Q: What does r2SCAN meta-GGA give for SnGe3STe2Se [P1] (remark: doubtful: the cell and its end members may not have kept one structure)?
A: The excess enthalpy over a mechanical mixture of Pm SnGe3STe3 and Pm SnGe3SSe3 is -3.202 meV per atom.